First-principles data

adsorbed SiH$_3$Cl on the silicon-terminated (111) surface of NiSi$_2$ already bearing 1.7 PF$_3$ per square nanometer, cell cross-section 1.15 nm^2 by rev-vdW-DF2 => intra-adsorbate Si–H bond length 1.49 Å, intra-adsorbate Si–Cl bond length 2.08 Å